ordered W$_{0.4}$Mo$_{0.6}$N (space group P$\bar{6}$m2), tungsten-site hafnium (Hf$_{W}$), 25% Hf / PBEsol / density of states within about 0.4 eV of the Fermi level: 0.482 states/eV per atom